HSE06 predicts that W_Zr in baddeleyite (ZrO2) (charge +1, spin 1/2, about C1 symmetry, nucleus: O with 1 W at 1.91 Å and 2 Zr at 2.18 to 2.21 Å, 1.91 Å from the atom with the most spin) has an oxygen-17 hyperfine interaction tensor eigenvalue closest to zero of 6.85 MHz, a principal component of A(¹⁷O) with the second-largest magnitude of -9.45 MHz, a ¹⁷O A-tensor eigenvalue of largest magnitude of 12.6 MHz and an A_iso^core(¹⁷O) of 1.04 MHz.
HSE06 gives an N dangling bond (backed by two Si) with Se in place of the N near the interface of SiO2 on Si3N4 (4.4 Å into the amorphous Si3N4 from interface 1) (remark: one site in one model; shallow levels aren't counted) a q(EF = E_VBM), a-Si3N4 of 2 e and a stable charge state at the CBM of amorphous Si3N4 of 0.00 e.
DD-r2SCAN predicts that V_Ga in 3C-GaP (net spin 1 μB at charge -2 and 0 μB at charge -3) (remark: from an extrapolated curve; such barriers missed their lab check, and real ones can be far lower) has a classical electron trapping barrier from configuration-coordinate potential energy curves, defect charge -2 before capture of 0.61 eV and a classical h⁺ capture barrier (CCD curve crossing, q_initial = -3) of 1.88 eV.
RPBE//rev-vdW-DF2 gives scission of surface-bound CH2C(O)CHCO into surface-bound CH2C(CH)O and CO on Pt(111) (remark: not checked against measurements) an energy of reaction with all species adsorbed separately of -0.73 eV.
RPBE//r2SCAN+rVV10 predicts that the reaction Mg(Me2amd)* + F* + H(Me2amd)(g) → Mg(Me2amd)2* + HF(g) (Me2amd = N,N'-dimethylacetamidinate) at a top Mg atom (originally bonded to 5 F) on (110) MgF2 (1.58 nm² cell) (remark: not checked against measurements; a state may be metastable; crowded by its periodic images) has a ΔE of ligand uptake of 2.98 eV.
r2SCAN gives an O atom (of a hydroxyl; neighbours Ga at 1.89 Å (which has 4 O), Ga at 1.89 Å (4 O); H at 0.973 Å; 0.97 Å from the defect) at interstitial H (charge +1; as a hydroxyl; nearest metals Ga at 2.4 Å, Ga at 2.4 Å, Ga at 2.8 Å, Ga at 3.0 Å and Ga at 3.1 Å) in a-GaZnO (Ga:Zn = 5:1) (remark: such values missed their lab check; a learned potential made the glass) a ¹⁷O quadrupole coupling constant (C_Q) of 7.96 MHz and an EFG asymmetry parameter η of 0.59.
harmonic transition-state theory on r2SCAN+rVV10//rev-vdW-DF2 gives the reaction IrO(MeCp)* → IrO* + (MeCp)* on Ir(100) (remark: the same calculation in rev-vdW-DF2 missed its lab check on barriers) a log10 of the reverse reaction rate per site in s⁻¹ at unit coverages and 300 °C of -1.4.
optB88-vdW on rev-vdW-DF2 geometries predicts that an ordered monolayer of the thiol C18H38S (R-SH → RS* + H*, R = octadecyl, H* on a surface anion) on clean alpha-Al2O3 (1-102) (2.74 molecules per nm², 2 per cell) (remark: not checked against measurements) has an energy of reaction per attached molecule starting from the unfunctionalised substrate and the gas (negative if downhill) of -3.41 eV.
DD-PBE0 on r2SCAN geometries gives one Ni interstitial in carbon-doped oxide (SiCOH) with a methyl-to-Si ratio of 1/3 (charge 0, mean over cells' lowest sites) (remark: not checked against measurements; the glass is a bond-switching model) a dissolution energy with respect to a free Ni atom of 0.63 eV.
RPBE on rescaled r2SCAN geometries (VASP) gives Be replacing Ag at the coherent twin interface with (111) twin plane in Ag (space group Fm-3m) (remark: not checked against measurements) a segregation energy at the site closest to the fault plane (negative = bound) of -0.010 eV.
r2SCAN on HSE06 geometries gives vanadium at an interstitial site in zinc-blende SiGe (an ordered alloy, charge +2, spin 3/2, about Td symmetry, nucleus: Si with 4 Ge at 2.39 to 2.40 Å, 4.62 Å from the atom with the most spin, mean of 12 alike) (remark: the isotropic part lacks core polarization) a Si-29 contact hyperfine constant of 0.04 MHz and a ²⁹Si dipolar hyperfine coupling T (A∥ = a_iso + 2T) of 0.17 MHz.
LDA gives the polar Pca2₁ phase of ZrO2 with 6.25 cat.% Sn ((111) film at +2% biaxial strain, one quasi-random Zr30Sn2O64 cell, single domain, axis 1 the long one and 3 along the polarization as counted from fluorite) (remark: not checked against measurements) an effective piezoelectric coefficient d33,f of a clamped film along the film normal of -0.86 pm/V.
TASK on r2SCAN geometries gives CdTe (F-43m) at a substitutional As doping level of 2.3×10²⁰ cm⁻³ (Te-site dopant fraction x = 1.56%) (periodic array of neutral dopants, at the undoped r2SCAN+rVV10 lattice, no spin-orbit coupling) (remark: the same calculation in HSE06 missed its lab check) a rigid-band blue shift of the absorption edge of the undoped host at the same hole density of 0.161 eV, an optical m* (undoped host, RBA, same hole density p) of 0.604 m₀ and a ħω_p (unscreened, undoped host in the RBA, equal hole density) of 0.718 eV.
HSE06 predicts that the N_O-W_Hf associate in ZrHfO4 (space group Pc) (an ordered alloy, in its lowest form at each charge) (remark: not checked against measurements) has a relaxation volume ΔV_rel of the -1 charge state, Fermi energy at the valence band edge of -0.1 Å³ and a trace of the relaxation volume tensor for q = -1, EF at the CBM of -1.8 Å³.
RPBE//rev-vdW-DF2 predicts that the reaction Al(CH3CH(CH2)CH3)2(Cp)* → Al(CH3CH(CH2)CH3)2* + (Cp)* on Al/Cu-terminated θ-CuAl2(101) (remark: only an estimate, as no saddle converged) has an Ea,app (from the gas-phase reactant) of 0.63 eV.
optB86b-vdW on r2SCAN geometries predicts that interstitial Co (Co_i) diffusion in Ni2Si (space group Pnma) (axes b < a < c) (remark: not checked against measurements) has an energy barrier for migration parallel to [010] of 0.39 eV, an activation energy for migration in three dimensions of 0.50 eV, a transition-state solution energy of Co, highest saddle, vs. elemental bulk Co of 3.52 eV, a relative energy of the true interstitial configuration, referenced to the most stable configuration with the atom on a host site of 0.20 eV and an Em for the direct interstitial mechanism, solute never residing on a host site of 0.46 eV.
r2SCAN on r2SCAN+rVV10 geometries predicts that a Ti atom (in Cl3Ti; bonded to 3 Cl, and to 2 O of the surface) of the adsorbed product of the step O-H* + TiCl4 → O-TiCl3* + HCl on hydroxylated w-ZnO(10-10), 3.0 OH_t + 3.0 OH_b + 3.0 H2O per nm² (coverage 0.75 per nm²) (remark: the product may have lower forms) has a Ti Bader charge (ground state) of 2.11 e.
DD-PBE0 on HSE06 geometries predicts that As on C's site next to interstitial C in C (space group Fd-3m) (charge 0, spin 1/2, about Cs symmetry) (remark: its atoms moved far from the named sites) has an integrated spin density summed over all As sites of 0.00 electrons and an integrated spin density summed over all C sites of 1.00 electrons.
ωB97M-V/SMD//B3LYP-D4 predicts that the aqueous cleavage of the Si-Si bond of Si(OH)3-SiH2PH2 (a cluster model of phosphorus-doped silicon) by HF2⁻ (3 further explicit waters, etchant at 1 mol/L, associative path) (remark: this method missed its lab check; the change with temperature is unreliable) has a free energy of activation ΔG_act (80 °C, max. rise from reactants or any prior minimum) of 64.6 kJ/mol and a common logarithm of the transition-state theory (TST) rate per bond per second in 1 molar etchant at 80 °C of 3.3.
LC-ωPBE-D3(BJ)/SMD//B3LYP-D4 with no outer waters gives the aqueous conversion of [Ba(C6H5O7)(OH)(H2O)6]²⁻ (distorted bicapped square antiprismatic, singlet, ligand bound by 1 alcohol OH and 2 carboxyl O, protonated at coordinated alcohol O) to [Ba(C6H5O7)(OH)(H2O)5]²⁻ (dodecahedral, singlet, ligand bound by 2 carboxyl O, protonated at alcohol O) (balanced by liquid water; ligand, in any protonation state: citrate) (remark: not checked against measurements) a standard free energy change ΔG° at 25 °C of 5.8 kJ/mol.
LC-ωPBE-D3(BJ)/SMD//B3LYP-D4 predicts that the aqueous Si(OH)2F-OSiH3 + HF reaction (Si–O cleavage, SiO2 cluster model) (2 further explicit waters, etchant at 1 mol/L, associative path) (remark: this method missed its lab check) has a Gibbs energy change ΔG for forming the prereaction complex from the separated reactants at 25 °C of 19.2 kJ/mol, a free energy of activation from the separated reactants to the first transition state at 25 °C (Si–F bond formation with 2 hydrogen transfers) of 50.9 kJ/mol, a relative Gibbs energy of intermediate 1 (adduct, 25 °C, separated reactants = 0) of 34.2 kJ/mol, a G(TS2) − G(separated reactants) for H transfer at 25 °C of 38.2 kJ/mol, a ΔG(IM2) relative to isolated reactants (adduct, T = 25 °C) of 39.9 kJ/mol and a Gibbs free energy of TS3 (Si-O bond cleavage) relative to the separated reactants at 25 °C of 45.3 kJ/mol.
r2SCAN+rVV10 predicts that Sr-doped monoclinic Hf0.5Zr0.5O2 (P21/c) with Sr on 6.25% of cation sites and charge-compensating vacancies on 3.12% of O sites (clamped to the polar phase's (001) plane at +2% biaxial strain, in its own lowest orientation, one quasi-random Hf15Zr15Sr2O62 cell) (remark: not checked against measurements) has an energy relative to the polar o-phase (Pca2_1) film of -37.3 meV per formula unit.
r2SCAN gives an O atom (bonded to 1 In and 3 Zn; 2.75 Å from the defect) at an O vacancy holding one H (charge -1; as H on metal; the missing O was bonded to 1 In and 3 Zn; nearest metals Zn at 1.9 Å, Zn at 2.1 Å, In at 2.3 Å, Zn at 2.4 Å and Zn at 2.8 Å) in a-InZnO (In:Zn = 1:2) (remark: such values missed their lab check; a learned potential made the glass; it may ionize in a larger cell; metals trap two of the electrons, and in HSE06 such forms are almost never as stable as charge +1) a ¹⁷O quadrupole coupling constant (C_Q) of 1.82 MHz and an EFG asymmetry parameter η of 0.53.
RPBE//rev-vdW-DF2 gives MoBr4 adsorbed on Si-terminated tetragonal MoSi2(112) precovered with 6.5 CH3 per nm² (1.24 nm² cell) (remark: the same calculation in rev-vdW-DF2 missed its lab check on clean surfaces; the surface itself rearranges; the layer rearranges into a higher form than its reference, and a lower one may exist; an adsorbed state may be short-lived; the layer has a lower arrangement that the search missed; may include a further rebuilding of the surface) an adsorption energy, with more negative values meaning stronger binding of 0.71 eV.